* Ru5V4Zn (P4/mmm): DFT (r2SCAN) bare intraband plasma frequency ħω_p 3.82 eV, unscreened plasma energy (minimum over polarisation directions) 1.74 eV, position of the lowest plasmon resonance 12.29 eV, opaque-surface solar absorptance α_sol 38 %, luminous transmittance of a 10 nm thick film 9 %, energy width ΔE of the hyperbolic window 0.00 eV
* AgAl2Br8Rb (P-3): r2SCAN+rVV10 heat of formation -1.3 eV atom⁻¹
* Al9B2CrO18 (P1): r2SCAN+U 24 component of the elastic stiffness tensor in Voigt notation -2.6 GPa, 25 component of the elastic stiffness tensor in Voigt notation -1.3 GPa, 26 component of the elastic stiffness tensor in Voigt notation 0.9 GPa, 34 component of the elastic stiffness tensor in Voigt notation 0.4 GPa, 35 component of the elastic stiffness tensor in Voigt notation -0.8 GPa, 36 component of the elastic stiffness tensor in Voigt notation 1.9 GPa
* HfPt6Ti5 (Cmmm): DFT (r2SCAN) ρλ along the worst axis 13.2 ×10⁻¹⁶ Ω m², transport spin polarisation 5 %
* La6O12Sb4Te3 (Fd-3m): DFT (r2SCAN) Te 5p electron count per atom (filled states) 4.6, tellurium 5p band centre (filled states only, valence band top at zero) -2.53 eV
* Cr3Mg2ScSe8 (R-3m): DFT (r2SCAN) ∂E_g/∂p 12.2 meV/GPa, calculated band gap volume deformation potential -0.83 eV, calculated rate of change of the minimum vertical gap with the natural logarithm of volume -1.34 eV, normalized volume derivative of the magnetic moment, (V/M)(dM/dV) 0.44, incompressibility K 68.1 GPa
* As3PbS6Tl (Fdd2): DFT (r2SCAN) compression modulus 18 GPa
* Hg7K2 (P-3m1): DFT (r2SCAN) (remark: metallic, and in good metals electrons carry most of the heat) Pugh's ratio B/G 3.67, longitudinal speed of sound 1.67 km s⁻¹, transverse wave speed c_T 0.75 km s⁻¹, mean sound speed 0.84 km s⁻¹, Debye temperature θ_D 81 K, minimum phonon thermal conductivity 0.18 W/(m·K)